Simulation summary

Task: estimate the r²SCAN result for Cr2VB6 (P6/mmm, no. 191).
Answer: absorption cross section per unit volume of a small sphere in water from 400 to 700 nm 16 μm²/μm³ and absorption cross section per unit volume of a small sphere in water from 700 to 1350 nm 4.2 μm²/μm³